DFT results

ZnSiN2 in R3m by PET-OMAD-S (machine-learned potential) (remark: without LO-TO splitting) -> maximum zone-center phonon frequency (no LO-TO splitting) 1004 cm⁻¹